Relaxed structures from a DFT study of interstitial N at the threading edge (a-type) dislocation in GaN (P63mc)

They can include metastable forms and reference structures, such as a clean host or a free molecule. Learned potentials proposed many of the starting structures, and made any amorphous part.

The defect in the dipole's cell (Ga340N341, charge -2, net moment 1 μB), relaxed in r2SCAN:
681
Lattice="27.1075 0 -0.0001 1.6682 27.6389 -0.0003 0 0 10.3674" pbc="T T T"
Ga 2.507 0.534 -0.001
Ga 4.134 3.284 -0.001
Ga 7.599 3.463 -0.001
Ga 24.294 8.405 0
Ga 27.403 8.519 0.002
Ga 3.329 8.73 0.002
Ga 22.71 11.159 0
Ga 25.768 11.247 0.003
Ga 1.665 11.456 0.001
Ga 24.224 13.967 0.003
Ga 27.213 14.186 0
Ga 3.074 14.453 0.001
Ga 6.107 14.618 0
Ga 1.52 17.171 0.004
Ga 4.559 17.341 0.002
Ga 7.642 17.409 0.001
Ga 21.342 19.491 0.01
Ga 26.968 19.882 0.003
Ga 2.933 20.053 0.001
Ga 6.059 20.151 0.001
Ga 9.204 20.169 -0.001
Ga 20.656 22.419 0.029
Ga 19.33 25.194 0.001
Ga 24.068 19.494 0.057
N 23.32 21.299 0.073
N 18.035 8.445 1.947
N 21.16 8.381 1.948
N 24.295 8.407 1.949
N 27.408 8.527 1.95
N 14.946 8.592 1.945
N 3.337 8.746 1.942
N 11.933 8.806 1.936
N 6.162 9.153 1.895
N 9.118 9.193 1.889
N 19.645 11.195 1.938
N 22.708 11.164 1.94
N 16.615 11.345 1.939
N 25.762 11.254 1.943
N 1.658 11.467 1.943
N 13.625 11.552 1.937
N 4.589 11.781 1.929
N 10.692 11.829 1.924
N 7.636 11.926 1.922
N 21.185 13.933 1.924
N 24.219 13.971 1.934
N 18.184 14.093 1.929
N 27.207 14.187 1.94
N 15.205 14.312 1.934
N 3.062 14.467 1.94
N 12.229 14.531 1.934
N 6.101 14.63 1.936
N 9.182 14.649 1.934
N 22.706 16.648 1.912
N 19.731 16.81 1.91
N 25.677 16.881 1.931
N 16.776 17.07 1.925
N 1.523 17.178 1.944
N 4.56 17.35 1.943
N 13.779 17.263 1.934
N 7.643 17.416 1.942
N 10.73 17.386 1.939
N 21.331 19.525 1.874
N 18.423 19.816 1.905
N 27.011 19.878 1.942
N 15.407 19.99 1.928
N 2.959 20.058 1.943
N 12.326 20.114 1.94
N 6.069 20.152 1.946
N 9.203 20.171 1.945
N 20.538 22.457 1.902
N 25.006 22.481 1.941
N 17.319 22.62 1.932
N 28.226 22.679 1.941
N 14.076 22.788 1.943
N 10.843 22.884 1.95
N 19.444 0.152 1.96
N 22.793 0.154 1.964
N 16.049 0.314 1.959
N 26.209 0.32 1.961
N 2.512 0.506 1.963
N 12.656 0.504 1.96
N 5.91 0.675 1.968
N 9.27 0.678 1.967
N 17.817 2.924 1.96
N 21.128 2.873 1.959
N 24.448 2.915 1.961
N 0.719 3.059 1.963
N 14.458 3.074 1.96
N 4.137 3.254 1.968
N 11.054 3.275 1.966
N 7.598 3.456 1.981
N 19.517 5.627 1.956
N 22.768 5.615 1.957
N 16.255 5.716 1.957
N 26.043 5.684 1.96
N 2.264 5.841 1.965
N 12.944 5.884 1.962
N 5.682 6.113 1.976
N 9.533 6.159 1.973
N 24.137 19.455 1.953
N 4.369 22.826 1.951
N 7.611 22.897 1.952
N 22.784 24.984 1.97
N 19.291 25.204 1.963
N 26.279 25.221 1.955
N 2.574 25.413 1.957
N 15.902 25.385 1.951
N 5.93 25.564 1.959
N 9.246 25.616 1.959
N 12.558 25.551 1.956
Ga 23.562 21.226 2.412
Ga 19.832 18.67 2.533
Ga 18.946 21.616 2.532
Ga 19.466 1.998 2.587
Ga 22.789 2 2.589
Ga 16.107 2.144 2.589
Ga 26.164 2.149 2.592
Ga 2.462 2.337 2.595
Ga 12.719 2.34 2.591
Ga 5.895 2.527 2.598
Ga 9.299 2.533 2.596
Ga 21.139 4.712 2.59
Ga 17.868 4.764 2.589
Ga 24.417 4.753 2.591
Ga 0.633 4.889 2.594
Ga 14.56 4.907 2.589
Ga 4.025 5.084 2.6
Ga 11.177 5.111 2.595
Ga 7.588 5.315 2.636
Ga 19.579 7.467 2.592
Ga 22.736 7.455 2.593
Ga 25.891 7.522 2.595
Ga 16.441 7.555 2.591
Ga 1.905 7.662 2.598
Ga 13.348 7.705 2.593
Ga 4.933 7.874 2.599
Ga 10.345 7.914 2.593
Ga 21.169 10.218 2.591
Ga 24.26 10.244 2.595
Ga 18.089 10.285 2.591
Ga 15.054 10.437 2.59
Ga 27.326 10.366 2.597
Ga 3.227 10.585 2.594
Ga 12.062 10.646 2.588
Ga 6.145 10.947 2.593
Ga 9.144 10.978 2.59
Ga 19.648 13.028 2.585
Ga 22.71 12.994 2.589
Ga 25.765 13.087 2.595
Ga 16.637 13.19 2.584
Ga 1.656 13.308 2.595
Ga 13.652 13.399 2.586
Ga 4.619 13.596 2.595
Ga 10.678 13.64 2.591
Ga 7.645 13.725 2.593
Ga 21.18 15.755 2.572
Ga 24.241 15.794 2.589
Ga 18.195 15.935 2.575
Ga 27.223 16.021 2.598
Ga 15.226 16.161 2.58
Ga 3.081 16.298 2.596
Ga 6.114 16.45 2.595
Ga 12.227 16.36 2.588
Ga 9.18 16.468 2.592
Ga 22.671 18.456 2.579
Ga 25.661 18.692 2.642
Ga 16.877 18.921 2.568
Ga 1.474 19.019 2.594
Ga 13.84 19.101 2.581
Ga 4.53 19.18 2.594
Ga 7.639 19.245 2.591
Ga 10.753 19.216 2.588
Ga 26.665 21.688 2.599
Ga 15.666 21.815 2.566
Ga 2.773 21.882 2.585
Ga 12.44 21.945 2.58
Ga 6.003 21.983 2.587
Ga 9.223 22.003 2.586
Ga 20.967 24.149 2.576
Ga 24.611 24.252 2.594
Ga 17.558 24.434 2.563
Ga 28.024 24.491 2.583
Ga 14.197 24.618 2.577
Ga 4.28 24.654 2.586
Ga 7.596 24.731 2.587
Ga 10.888 24.719 2.584
Ga 22.781 26.858 2.582
Ga 19.38 27.015 2.586
Ga 26.204 27.042 2.588
Ga 2.509 27.238 2.59
Ga 15.985 27.213 2.583
Ga 5.906 27.402 2.59
Ga 12.601 27.391 2.587
Ga 9.257 27.459 2.59
Ga 7.651 8.441 2.72
N 23.503 21.332 4.362
N 21.14 4.728 4.548
N 17.869 4.78 4.548
N 24.418 4.775 4.55
N 14.567 4.923 4.55
N 16.449 7.548 4.537
N 19.581 7.466 4.539
N 22.735 7.456 4.541
N 25.886 7.522 4.541
N 1.889 7.657 4.537
N 13.369 7.69 4.532
N 4.902 7.852 4.528
N 10.382 7.886 4.522
N 7.656 8.15 4.514
N 21.168 10.206 4.534
N 24.265 10.232 4.536
N 18.083 10.268 4.532
N 15.047 10.414 4.532
N 27.334 10.351 4.537
N 3.237 10.567 4.534
N 12.054 10.623 4.528
N 6.162 10.903 4.511
N 9.131 10.937 4.506
N 19.638 13.005 4.523
N 22.714 12.975 4.526
N 25.778 13.071 4.533
N 16.62 13.162 4.526
N 1.671 13.29 4.537
N 13.634 13.371 4.529
N 4.636 13.57 4.527
N 10.663 13.615 4.523
N 7.647 13.702 4.521
N 21.173 15.725 4.502
N 24.244 15.779 4.519
N 18.175 15.9 4.513
N 27.221 16.015 4.539
N 15.206 16.13 4.524
N 3.092 16.276 4.535
N 12.211 16.337 4.528
N 6.119 16.433 4.532
N 9.175 16.452 4.53
N 22.674 18.449 4.495
N 19.763 18.604 4.47
N 16.845 18.885 4.512
N 1.468 18.998 4.537
N 13.826 19.082 4.528
N 4.531 19.169 4.54
N 7.637 19.237 4.538
N 10.746 19.205 4.535
N 18.858 21.598 4.512
N 26.653 21.693 4.545
N 15.649 21.814 4.533
N 2.775 21.887 4.545
N 12.435 21.948 4.54
N 6.005 21.988 4.545
N 9.223 22.007 4.543
N 24.595 24.328 4.548
N 17.548 24.467 4.537
N 28.027 24.528 4.548
N 14.192 24.64 4.544
N 4.285 24.679 4.55
N 7.599 24.749 4.55
N 10.887 24.736 4.548
N 15.98 27.246 4.549
N 19.462 2.025 4.553
N 22.793 2.032 4.553
N 16.109 2.164 4.553
N 26.168 2.188 4.553
N 2.466 2.375 4.558
N 12.717 2.371 4.556
N 5.898 2.554 4.567
N 9.297 2.557 4.566
N 0.63 4.915 4.552
N 4.023 5.114 4.562
N 11.182 5.135 4.559
N 7.596 5.327 4.594
N 25.606 18.716 4.565
N 21.002 24.157 4.558
N 22.779 26.901 4.556
N 19.389 27.024 4.556
N 26.21 27.089 4.552
N 2.516 27.279 4.553
N 5.912 27.432 4.556
N 12.597 27.418 4.554
N 9.258 27.483 4.556
Ga 21.28 19.571 5.13
Ga 18.439 19.787 5.145
Ga 20.69 22.254 5.127
Ga 19.446 0.161 5.176
Ga 22.794 0.169 5.175
Ga 16.066 0.313 5.178
Ga 26.202 0.346 5.182
Ga 2.507 0.534 5.183
Ga 12.664 0.526 5.179
Ga 5.909 0.693 5.183
Ga 9.273 0.693 5.181
Ga 17.82 2.936 5.178
Ga 21.128 2.883 5.179
Ga 24.447 2.934 5.18
Ga 0.714 3.086 5.182
Ga 14.467 3.089 5.178
Ga 4.134 3.285 5.183
Ga 11.058 3.302 5.179
Ga 7.599 3.463 5.183
Ga 19.52 5.632 5.179
Ga 22.767 5.623 5.18
Ga 16.263 5.721 5.176
Ga 26.037 5.696 5.18
Ga 2.254 5.855 5.178
Ga 12.955 5.888 5.172
Ga 5.681 6.137 5.174
Ga 9.531 6.186 5.169
Ga 18.038 8.438 5.181
Ga 21.161 8.379 5.182
Ga 24.293 8.405 5.184
Ga 27.402 8.521 5.186
Ga 14.955 8.577 5.181
Ga 3.328 8.73 5.186
Ga 11.945 8.783 5.18
Ga 6.196 9.099 5.166
Ga 9.093 9.138 5.161
Ga 19.642 11.189 5.18
Ga 22.709 11.161 5.183
Ga 16.611 11.331 5.179
Ga 25.766 11.252 5.187
Ga 1.663 11.457 5.186
Ga 13.62 11.531 5.178
Ga 4.608 11.757 5.181
Ga 10.677 11.803 5.177
Ga 7.638 11.904 5.178
Ga 21.183 13.935 5.176
Ga 24.218 13.979 5.183
Ga 18.179 14.083 5.173
Ga 27.209 14.191 5.189
Ga 15.197 14.292 5.175
Ga 3.073 14.453 5.186
Ga 12.217 14.511 5.18
Ga 6.106 14.618 5.184
Ga 9.177 14.636 5.182
Ga 22.688 16.685 5.16
Ga 19.738 16.814 5.155
Ga 25.645 16.91 5.205
Ga 16.777 17.051 5.166
Ga 1.516 17.171 5.188
Ga 13.777 17.247 5.177
Ga 4.556 17.341 5.188
Ga 7.64 17.409 5.185
Ga 10.726 17.375 5.182
Ga 24.008 19.651 5.169
Ga 26.97 19.885 5.195
Ga 15.42 19.979 5.169
Ga 2.932 20.054 5.188
Ga 12.331 20.109 5.179
Ga 6.059 20.151 5.186
Ga 9.202 20.169 5.183
Ga 24.836 22.453 5.185
Ga 17.35 22.628 5.157
Ga 28.181 22.688 5.19
Ga 4.353 22.836 5.183
Ga 14.091 22.795 5.172
Ga 7.607 22.906 5.182
Ga 10.848 22.892 5.178
Ga 22.789 25 5.171
Ga 19.336 25.151 5.167
Ga 26.255 25.235 5.189
Ga 2.559 25.436 5.181
Ga 15.921 25.4 5.171
Ga 5.924 25.583 5.181
Ga 9.247 25.631 5.18
Ga 12.565 25.566 5.177
N 19.444 0.148 7.146
N 22.794 0.16 7.145
N 16.06 0.294 7.143
N 26.213 0.329 7.145
N 2.513 0.507 7.147
N 12.66 0.5 7.144
N 17.817 2.921 7.143
N 21.126 2.872 7.143
N 24.448 2.917 7.145
N 0.721 3.063 7.147
N 14.462 3.067 7.144
N 11.056 3.273 7.15
N 19.516 5.626 7.139
N 22.768 5.616 7.14
N 16.255 5.715 7.141
N 26.043 5.686 7.144
N 2.264 5.844 7.149
N 12.945 5.881 7.145
N 18.034 8.444 7.13
N 21.16 8.381 7.131
N 24.295 8.408 7.133
N 27.407 8.53 7.133
N 14.946 8.592 7.129
N 3.335 8.751 7.127
N 11.933 8.805 7.12
N 6.161 9.155 7.079
N 9.118 9.193 7.073
N 19.644 11.194 7.121
N 22.707 11.165 7.123
N 16.615 11.346 7.123
N 25.761 11.259 7.127
N 1.652 11.479 7.128
N 13.624 11.553 7.121
N 4.587 11.784 7.112
N 10.692 11.829 7.107
N 7.635 11.927 7.105
N 21.182 13.932 7.108
N 24.215 13.975 7.115
N 18.185 14.093 7.112
N 27.19 14.218 7.128
N 15.205 14.313 7.118
N 3.056 14.474 7.123
N 12.228 14.531 7.117
N 6.098 14.632 7.12
N 9.181 14.649 7.118
N 22.694 16.628 7.076
N 19.735 16.812 7.089
N 25.623 16.954 7.135
N 16.777 17.071 7.109
N 1.507 17.191 7.127
N 13.78 17.265 7.118
N 4.551 17.351 7.127
N 7.639 17.416 7.126
N 10.729 17.386 7.123
N 21.294 19.485 7.059
N 23.942 19.717 7.116
N 18.424 19.808 7.084
N 26.97 19.902 7.126
N 15.409 19.992 7.111
N 2.934 20.055 7.13
N 12.326 20.115 7.123
N 6.06 20.151 7.131
N 9.201 20.171 7.129
N 20.747 22.348 7.111
N 24.929 22.502 7.093
N 17.361 22.616 7.117
N 28.204 22.678 7.14
N 4.362 22.823 7.137
N 14.089 22.787 7.128
N 7.609 22.895 7.137
N 10.847 22.883 7.134
N 22.78 25.001 7.145
N 19.321 25.148 7.134
N 26.285 25.241 7.147
N 2.574 25.415 7.141
N 15.912 25.377 7.135
N 12.561 25.549 7.139
N 5.929 25.563 7.143
N 9.247 25.614 7.143
N 5.91 0.675 7.152
N 9.271 0.676 7.151
N 4.137 3.255 7.152
N 7.599 3.456 7.165
N 5.681 6.114 7.16
N 9.534 6.158 7.157
Ga 22.713 18.403 7.722
Ga 19.782 18.634 7.745
Ga 22.207 21.071 7.697
Ga 18.938 21.591 7.731
Ga 26.55 21.72 7.735
Ga 24.595 24.223 7.747
Ga 19.464 1.996 7.771
Ga 22.789 2.004 7.771
Ga 16.112 2.133 7.771
Ga 26.166 2.154 7.776
Ga 2.462 2.338 7.779
Ga 12.721 2.337 7.775
Ga 5.895 2.527 7.782
Ga 9.3 2.532 7.78
Ga 21.138 4.712 7.773
Ga 17.867 4.762 7.773
Ga 24.417 4.755 7.775
Ga 0.634 4.891 7.778
Ga 14.562 4.903 7.773
Ga 4.025 5.085 7.784
Ga 11.178 5.109 7.778
Ga 7.589 5.316 7.819
Ga 19.578 7.467 7.775
Ga 22.736 7.456 7.777
Ga 25.891 7.523 7.779
Ga 16.44 7.554 7.775
Ga 1.904 7.665 7.782
Ga 13.348 7.704 7.776
Ga 4.931 7.877 7.782
Ga 10.344 7.913 7.777
Ga 21.169 10.218 7.775
Ga 24.26 10.246 7.778
Ga 18.089 10.284 7.774
Ga 15.054 10.437 7.774
Ga 27.325 10.37 7.78
Ga 3.222 10.592 7.777
Ga 12.062 10.646 7.772
Ga 6.143 10.949 7.776
Ga 9.143 10.979 7.773
Ga 19.646 13.025 7.769
Ga 22.709 12.994 7.772
Ga 25.763 13.093 7.777
Ga 16.636 13.19 7.769
Ga 1.643 13.326 7.777
Ga 13.652 13.399 7.769
Ga 4.614 13.6 7.779
Ga 10.678 13.641 7.774
Ga 7.643 13.726 7.777
Ga 21.174 15.745 7.762
Ga 24.236 15.792 7.775
Ga 18.193 15.931 7.758
Ga 27.187 16.07 7.777
Ga 15.226 16.161 7.765
Ga 3.065 16.306 7.779
Ga 12.227 16.36 7.772
Ga 6.107 16.452 7.778
Ga 9.178 16.469 7.776
Ga 25.513 18.838 7.758
Ga 16.868 18.92 7.756
Ga 1.428 19.032 7.778
Ga 13.84 19.102 7.766
Ga 4.514 19.182 7.776
Ga 7.633 19.246 7.775
Ga 10.752 19.217 7.772
Ga 15.678 21.813 7.753
Ga 2.752 21.882 7.768
Ga 12.445 21.945 7.764
Ga 5.997 21.982 7.771
Ga 9.223 22.003 7.77
Ga 21.01 24.18 7.751
Ga 17.562 24.433 7.759
Ga 28.015 24.493 7.762
Ga 14.2 24.617 7.763
Ga 4.277 24.652 7.769
Ga 7.595 24.731 7.771
Ga 10.89 24.718 7.769
Ga 22.788 26.867 7.765
Ga 19.392 26.99 7.763
Ga 26.206 27.051 7.771
Ga 2.509 27.239 7.773
Ga 15.987 27.207 7.768
Ga 5.906 27.401 7.774
Ga 12.603 27.389 7.771
Ga 9.258 27.458 7.773
Ga 7.65 8.443 7.904
N 22.726 18.398 9.641
N 19.462 2.031 9.736
N 22.795 2.038 9.737
N 16.106 2.172 9.734
N 26.168 2.188 9.737
N 2.466 2.375 9.742
N 12.716 2.372 9.739
N 9.297 2.556 9.75
N 21.14 4.731 9.732
N 17.868 4.782 9.732
N 24.419 4.777 9.733
N 0.631 4.915 9.736
N 14.565 4.926 9.733
N 4.024 5.113 9.746
N 11.182 5.135 9.743
N 16.448 7.549 9.721
N 19.58 7.467 9.723
N 22.735 7.457 9.724
N 25.887 7.522 9.724
N 1.89 7.656 9.72
N 13.369 7.692 9.716
N 4.902 7.852 9.711
N 10.383 7.886 9.706
N 7.656 8.15 9.698
N 21.168 10.205 9.717
N 24.265 10.231 9.72
N 18.083 10.268 9.716
N 27.336 10.349 9.72
N 15.048 10.415 9.716
N 3.239 10.566 9.717
N 12.054 10.625 9.712
N 6.163 10.903 9.694
N 9.132 10.937 9.69
N 19.638 13.004 9.706
N 22.715 12.972 9.71
N 25.782 13.064 9.715
N 16.622 13.164 9.709
N 1.675 13.288 9.717
N 13.636 13.373 9.712
N 4.637 13.57 9.711
N 10.664 13.615 9.707
N 7.648 13.702 9.705
N 21.179 15.723 9.69
N 24.254 15.76 9.704
N 18.182 15.904 9.695
N 27.234 16.009 9.714
N 15.211 16.133 9.708
N 3.094 16.278 9.718
N 12.214 16.338 9.712
N 6.12 16.433 9.716
N 9.176 16.452 9.714
N 19.793 18.61 9.662
N 25.63 18.709 9.687
N 16.866 18.891 9.697
N 1.466 19.003 9.722
N 13.835 19.084 9.712
N 4.531 19.169 9.721
N 7.639 19.237 9.721
N 10.75 19.206 9.718
N 22.065 21.252 9.652
N 18.912 21.603 9.687
N 26.602 21.695 9.718
N 15.666 21.814 9.714
N 2.762 21.886 9.729
N 12.44 21.948 9.723
N 6.001 21.988 9.729
N 9.224 22.007 9.727
N 20.991 24.267 9.719
N 24.58 24.315 9.727
N 17.556 24.47 9.725
N 28.022 24.527 9.732
N 14.195 24.639 9.727
N 4.283 24.678 9.733
N 7.598 24.749 9.733
N 10.888 24.735 9.731
N 22.788 26.918 9.741
N 19.38 27.049 9.73
N 26.207 27.092 9.737
N 15.979 27.247 9.732
N 2.515 27.277 9.737
N 5.911 27.431 9.74
N 12.597 27.417 9.737
N 9.258 27.482 9.74
N 5.898 2.553 9.751
N 7.596 5.327 9.777
Ga 6.196 9.099 10.349
Ga 9.093 9.139 10.344
Ga 18.467 19.793 10.345
Ga 17.374 22.623 10.349
Ga 19.444 0.169 10.358
Ga 22.795 0.179 10.362
Ga 16.061 0.325 10.361
Ga 26.202 0.346 10.366
Ga 12.663 0.526 10.363
Ga 5.908 0.692 10.366
Ga 9.273 0.693 10.365
Ga 17.818 2.939 10.361
Ga 21.129 2.886 10.362
Ga 24.448 2.936 10.364
Ga 0.715 3.086 10.366
Ga 14.464 3.093 10.362
Ga 11.058 3.302 10.363
Ga 19.52 5.633 10.362
Ga 22.767 5.624 10.364
Ga 16.262 5.722 10.36
Ga 26.038 5.697 10.364
Ga 2.255 5.854 10.361
Ga 12.954 5.89 10.355
Ga 5.681 6.136 10.357
Ga 9.531 6.186 10.353
Ga 18.038 8.439 10.365
Ga 21.161 8.379 10.366
Ga 14.955 8.578 10.364
Ga 11.945 8.784 10.364
Ga 19.642 11.189 10.365
Ga 16.611 11.332 10.363
Ga 13.62 11.533 10.362
Ga 4.609 11.758 10.364
Ga 10.677 11.803 10.361
Ga 7.638 11.904 10.361
Ga 21.184 13.931 10.362
Ga 18.181 14.085 10.358
Ga 15.198 14.294 10.359
Ga 12.218 14.512 10.363
Ga 9.178 14.636 10.365
Ga 22.704 16.661 10.365
Ga 19.744 16.813 10.352
Ga 25.662 16.897 10.363
Ga 16.783 17.054 10.352
Ga 13.78 17.248 10.361
Ga 10.728 17.376 10.366
Ga 15.433 19.979 10.356
Ga 12.336 20.109 10.363
Ga 24.863 22.483 10.354
Ga 28.166 22.684 10.352
Ga 4.347 22.836 10.364
Ga 14.1 22.794 10.355
Ga 7.606 22.906 10.364
Ga 10.851 22.891 10.362
Ga 22.777 25.026 10.363
Ga 26.253 25.239 10.358
Ga 2.557 25.434 10.363
Ga 15.922 25.399 10.358
Ga 5.923 25.582 10.364
Ga 9.247 25.63 10.364
Ga 12.566 25.565 10.361
